Calculated properties

compound & symmetry & system & method & remark & result \\
\hline
monoclinic BaSb$_{2}$Se$_{4}$ & No. 14 & Ba$_{Sb}$, site 4e at 0.4 0.03 0.59, in the growth that favours it most & r2SCAN+rVV10 with HSE06 band edges & further charges may be stable & E$_{form}$ at the VBM (q = +1) 0.99 eV; E$_{form}$ at the VBM (q = -1) 0.79 eV \\
NiAs-type scandium monotelluride (10-11) surface & No. 194 & terminated by Sc over Te & r2SCAN+rVV10 & - & vacuum work function 3.31 eV \\
trigonal BiSiTe$_{3}$ & No. 162 & V$_{Si}$ & r2SCAN+rVV10 with HSE06 band edges & further charges may be stable & emission FWHM at room temperature for electron capture in charge state +2 0.33 eV \\
orthorhombic SbP$_{5}$O$_{14}$ & No. 62 & H$_{i}$, in the growth that favours it most & r2SCAN with HSE06 band edges & - & E$_{form}$ at the VBM (q = +1) -2.45 eV; E$_{form}$ at the VBM (q = -1) 5.03 eV \\